r2SCAN+rVV10 run on cubic Ga4As3P in P-43m, (210) slab finished: γ_surf = 1.19 J m⁻²
r²SCAN run on theta-Ni2Si, (11-24) slab, no spin finished: γ_surf = 2.00 J m⁻²
r2SCAN+rVV10 run on monoclinic Tl2Sn2S5 in C2/c, (010) slab finished: γ_surf = 0.35 J m⁻²
r²SCAN run on monoclinic V5B12 in C2/m, (114) slab finished: γ_surf = 2.41 J m⁻²
r²SCAN run on KCuGe in P213, (201) surface finished: γ_surf = 0.56 J m⁻²
r²SCAN run on rhombohedral Sc3Ni7B2 in R-3m, (0001) slab, no spin finished: γ_surf = 2.10 J m⁻²
r²SCAN run on rhombohedral MgCu3 in R-3m, (0001) slab finished: γ_surf = 1.39 J m⁻²
r2SCAN+rVV10 run on Li2W5S12 in P2, (025) surface (remark: may be polar) finished: γ_surf = 0.90 J m⁻²
r²SCAN run on hexagonal WMoB4 in P-6m2, (10-10) slab finished: γ_surf = 3.08 J m⁻²
r2SCAN+rVV10 run on triclinic InVO4 in P-1, (011) slab finished: γ_surf = 0.78 J m⁻²
r²SCAN run on tetragonal CuCd2MnS4 in I-42m, (111) slab finished: γ_surf = 0.55 J m⁻²
r²SCAN run on trigonal La5Y3O12 in P3m1, (11-20) slab finished: γ_surf = 1.32 J m⁻²